| formula | case | functional | remark | result |
|---|---|---|---|---|
| gaseous SiCl3N(C(CH3)(NCH3))(CH3) | 10 Pa in 100 Pa N2 | unimolecular rate theory on CCSD(T)//PBE0-D3(BJ) | the same calculation in ωB97M-V missed its lab check on main-group rates; faster routes may be missing | log10 of the total one-step unimolecular decomposition rate in s⁻¹ (100 °C) -23.6; log10 of the total one-step unimolecular decomposition rate in s⁻¹ (200 °C) -16.0; log10 of the total one-step unimolecular decomposition rate in s⁻¹ (300 °C) -10.9; log10 of the total one-step unimolecular decomposition rate in s⁻¹ (400 °C) -7.2; temperature at which the total one-step unimolecular decomposition rate reaches 0.01 s⁻¹ 575 °C |
| gaseous Zn(C2H5)Br | 10 Pa in 100 Pa N2 | unimolecular rate theory on ωB97M-V//PBE0-D3(BJ) | this method missed its lab check on main-group rates | log10 of the total one-step unimolecular decomposition rate in s⁻¹ (100 °C) -17.4; log10 of the total one-step unimolecular decomposition rate in s⁻¹ (200 °C) -10.9; log10 of the total one-step unimolecular decomposition rate in s⁻¹ (300 °C) -6.7; log10 of the total one-step unimolecular decomposition rate in s⁻¹ (400 °C) -3.7; temperature at which the total one-step unimolecular decomposition rate reaches 0.01 s⁻¹ 470 °C |
| gaseous AlH(N(CH3)2)2 | 10 Pa in 100 Pa of N2 | unimolecular rate theory on ωB97M-V//PBE0-D3(BJ) | this method missed its lab check on main-group rates | log10 of the total one-step unimolecular decomposition rate in s⁻¹ (100 °C) -12.0; log10 of the total one-step unimolecular decomposition rate in s⁻¹ (200 °C) -6.6; log10 of the total one-step unimolecular decomposition rate in s⁻¹ (300 °C) -3.1; log10 of the total one-step unimolecular decomposition rate in s⁻¹ (400 °C) -0.7; temperature at which the total one-step unimolecular decomposition rate reaches 0.01 s⁻¹ 340 °C |
| gaseous Al(C2H5)F2 | 10 Pa in 100 Pa N2 | unimolecular rate theory on ωB97M(2)//PBE0-D3(BJ) | the same calculation in ωB97M-V missed its lab check on main-group rates | log10 of the total one-step unimolecular decomposition rate in s⁻¹ (100 °C) -12.1; log10 of the total one-step unimolecular decomposition rate in s⁻¹ (200 °C) -6.9; log10 of the total one-step unimolecular decomposition rate in s⁻¹ (300 °C) -3.5; log10 of the total one-step unimolecular decomposition rate in s⁻¹ (400 °C) -1.1; temperature at which the total one-step unimolecular decomposition rate reaches 0.01 s⁻¹ 360 °C |
| gaseous AlH(CH3)Cl | 10 Pa in 100 Pa of N2 | unimolecular rate theory on r2SCAN-D4//PBE0-D3(BJ) | the same calculation in ωB97M-V missed its lab check on main-group rates | log10 of the total one-step unimolecular decomposition rate in s⁻¹ (100 °C) -26.2; log10 of the total one-step unimolecular decomposition rate in s⁻¹ (200 °C) -17.7; log10 of the total one-step unimolecular decomposition rate in s⁻¹ (300 °C) -12.1; log10 of the total one-step unimolecular decomposition rate in s⁻¹ (400 °C) -8.1; temperature at which the total one-step unimolecular decomposition rate reaches 0.01 s⁻¹ 660 °C |
| gaseous PtO2 | 10 Pa in 100 Pa N2 | unimolecular rate theory on ωB97M(2)//PBE0-D3(BJ) | the same calculation in ωB97M-V missed its lab check on main-group rates; far from the other functionals | log10 of the total one-step unimolecular decomposition rate in s⁻¹ (100 °C) -51.0; log10 of the total one-step unimolecular decomposition rate in s⁻¹ (200 °C) -38.0; log10 of the total one-step unimolecular decomposition rate in s⁻¹ (300 °C) -29.6; log10 of the total one-step unimolecular decomposition rate in s⁻¹ (400 °C) -23.7 |
| gaseous CH2F2 | 10 Pa in 100 Pa N2 | unimolecular rate theory on ωB97M(2)//PBE0-D3(BJ) | the same calculation in ωB97M-V missed its lab check on main-group rates | log10 of the total one-step unimolecular decomposition rate in s⁻¹ (100 °C) -33.0; log10 of the total one-step unimolecular decomposition rate in s⁻¹ (200 °C) -23.4; log10 of the total one-step unimolecular decomposition rate in s⁻¹ (300 °C) -17.1; log10 of the total one-step unimolecular decomposition rate in s⁻¹ (400 °C) -12.8 |
| gaseous Al(CH2CHCH2)(N(CH3)2)2 | 10 Pa in 100 Pa of N2 | unimolecular rate theory on CCSD(T)//PBE0-D3(BJ) | the same calculation in ωB97M-V missed its lab check on main-group rates | log10 of the total one-step unimolecular decomposition rate in s⁻¹ (100 °C) -9.7; log10 of the total one-step unimolecular decomposition rate in s⁻¹ (200 °C) -5.0; log10 of the total one-step unimolecular decomposition rate in s⁻¹ (300 °C) -1.8; log10 of the total one-step unimolecular decomposition rate in s⁻¹ (400 °C) 0.4; temperature at which the total one-step unimolecular decomposition rate reaches 0.01 s⁻¹ 295 °C |
| gaseous Al(N(CH3)2)2F | 10 Pa in 100 Pa N2 | unimolecular rate theory on ωB97M(2)//PBE0-D3(BJ) | the same calculation in ωB97M-V missed its lab check on main-group rates | log10 of the total one-step unimolecular decomposition rate in s⁻¹ (100 °C) -11.7; log10 of the total one-step unimolecular decomposition rate in s⁻¹ (200 °C) -6.4; log10 of the total one-step unimolecular decomposition rate in s⁻¹ (300 °C) -2.9; log10 of the total one-step unimolecular decomposition rate in s⁻¹ (400 °C) -0.4; temperature at which the total one-step unimolecular decomposition rate reaches 0.01 s⁻¹ 330 °C |
| gaseous Al(C2H5)2F | 10 Pa in 100 Pa N2 | unimolecular rate theory on r2SCAN-D4//PBE0-D3(BJ) | the same calculation in ωB97M-V missed its lab check on main-group rates | log10 of the total one-step unimolecular decomposition rate in s⁻¹ (100 °C) -5.3; log10 of the total one-step unimolecular decomposition rate in s⁻¹ (200 °C) -1.5; log10 of the total one-step unimolecular decomposition rate in s⁻¹ (300 °C) 1.0; log10 of the total one-step unimolecular decomposition rate in s⁻¹ (400 °C) 2.8; temperature at which the total one-step unimolecular decomposition rate reaches 0.01 s⁻¹ 185 °C |
| gaseous SiH3CH3 | 10 Pa in 100 Pa of N2 | unimolecular rate theory on ωB97M-V//PBE0-D3(BJ) | this method missed its lab check on main-group rates | log10 of the total one-step unimolecular decomposition rate in s⁻¹ (100 °C) -21.7; log10 of the total one-step unimolecular decomposition rate in s⁻¹ (200 °C) -14.1; log10 of the total one-step unimolecular decomposition rate in s⁻¹ (300 °C) -9.2; log10 of the total one-step unimolecular decomposition rate in s⁻¹ (400 °C) -5.7; temperature at which the total one-step unimolecular decomposition rate reaches 0.01 s⁻¹ 555 °C |
| gaseous Zn(C2H5)(dmap) | 10 Pa in 100 Pa of N2, dmap: 1-dimethylamino-2-propoxide | unimolecular rate theory on PBE0-D3(BJ) | the same calculation in ωB97M-V missed its lab check on main-group rates | log10 of the total one-step unimolecular decomposition rate in s⁻¹ (100 °C) -6.7; log10 of the total one-step unimolecular decomposition rate in s⁻¹ (200 °C) -2.4; log10 of the total one-step unimolecular decomposition rate in s⁻¹ (300 °C) 0.4; log10 of the total one-step unimolecular decomposition rate in s⁻¹ (400 °C) 2.4; temperature at which the total one-step unimolecular decomposition rate reaches 0.01 s⁻¹ 215 °C |